Calculated properties

r2SCAN+rVV10 predicts that a free-standing (110) film of 8 cation layers cut from polar orthorhombic (Pca21) Hf0.5Zr0.5O2 (polar axis c, Hf and Zr in alternate planes, at -1.5% biaxial strain, bare) (remark: not checked against measurements) has a mean cation Bader charge Q$_{B}$ in cation layer 1 from the surface, averaged over the upper and lower faces of 2.58 e, a mean cation Bader charge Q$_{B}$ in cation layer 2 from the surface, averaged over the upper and lower faces of 2.65 e, a mean cation Bader charge Q$_{B}$ in cation layer 3 from the surface, averaged over the upper and lower faces of 2.67 e and a mean cation Bader charge Q$_{B}$ in cation layer 4 from the surface, averaged over the upper and lower faces of 2.67 e.